Q: What does optB88-vdW//rev-vdW-DF2 give for Ti(CH3)Cl2* → TiCl2* + CH3* on the Al-terminated γ-TiAl (110) surface (remark: the same calculation in rev-vdW-DF2 missed its lab check; the saddle has no imaginary mode on a rigid slab; the saddle is mainly another motion than the bond's breaking)?
A: The activation barrier from the adsorbed reactant is 0.66 eV.

Task: estimate the r²SCAN+rVV10//rev-vdW-DF2 result for *AlClI2 → *AlI2 + *Cl on theta-CuAl2(001) (Al-terminated) (remark: the same calculation in rev-vdW-DF2 missed its lab check).
Answer: activation barrier from the adsorbed reactant 0.39 eV and energy of the transition state relative to the gas-phase reactant -1.68 eV